Sr/Nb co-substituted HfO₂ (monoclinic, P21/c) with cation fractions of 3.12% and 6.25%, respectively, zero stress, one Hf₂₉Nb₂SrO₆₄ special quasirandom structure (SQS)
functional: GGA-PBEsol
remark: not checked against measurements
smallest of the three pseudocubic lattice parameters: 5.104 angstrom
intermediate axis length of the pseudocubic unit cell: 5.186 angstrom
longest pseudocubic lattice parameter: 5.273 angstrom

antipolar orthorhombic (Pbca) HfO2 with Ba on 3.12% of the cation sites and Nb on 6.25% of the cation sites, stress-free, one quasi-random Hf29Nb2BaO64 cell
functional: GGA-PBEsol
remark: not checked against measurements
smallest of the three pseudocubic lattice parameters: 5.007 angstrom
intermediate axis length of the pseudocubic unit cell: 5.066 angstrom
longest pseudocubic lattice parameter: 5.233 angstrom

t-phase ZrO₂ (space group P42/nmc) with 6.25 cation% Ba and 12.5 cation% Ta, zero stress, one Zr₂₆Ta₄Ba₂O₆₄ special quasirandom structure (SQS)
functional: HSE
remark: not checked against measurements; the tetragonal cell is distorted, and is tetragonal only on average
smallest of the three pseudocubic lattice parameters: 5.148 angstrom
intermediate axis length of the pseudocubic unit cell: 5.177 angstrom
longest pseudocubic lattice parameter: 5.193 angstrom

orthorhombic antipolar HfO₂ (space group No. 61, Pbca) containing neodymium on 6.25% of its cation sites and charge-balancing oxygen vacancies on 1.56% of its O sites, epitaxially strained to the (111) plane of the polar phase at 0% biaxial strain, in its own lowest-energy orientation, single Hf₃₀Nd₂O₆₃ SQS
functional: GGA-PBEsol
remark: not checked against measurements
smallest of the three pseudocubic lattice parameters: 5.021 angstrom
intermediate axis length of the pseudocubic unit cell: 5.081 angstrom
longest pseudocubic lattice parameter: 5.243 angstrom